First-principles data

Crystal & Space group & Functional & Result \\
\hline
Ca2La3Pb3 & P63/mcm & r2SCAN & ΔEf -0.77 eV atom⁻¹ \\
Be2(BO3)Br & R-3c & r2SCAN & rigidity modulus 42 GPa; modulus of elasticity in tension 109 GPa \\
Cs2MnSnTe4 & I-42m & r2SCAN & magnetization M 0.00 Bohr magnetons per atom \\
rubidium hexatitanate & C2/m & HSE06 & volume 12.9 Å3/atom \\
Rb3TlF6 & I4/mmm & r2SCAN & crystallographic density Dx 4.22 g/cc; signed distance to the hull of all other phases (positive above) 103 meV per atom; cohesion energy 3.51 eV atom⁻¹ \\
Ra2HfWO6 & I4/mmm & r2SCAN+U & K0 172 GPa \\
BaPb2CoO5 & I4/mcm & r2SCAN & volume 15.7 Å3/atom \\
TlAgS & Cmcm & r2SCAN & volume 26.2 Å3/atom \\